DFT results

TaBC in Cmcm, dilute Cu solute by r2SCAN -> heat of solution of Cu on B's site 2.23 eV, heat of solution of Cu on B's site at saturation 2.23 eV, change of volume by one atom of Cu on B's site 8.4 Å³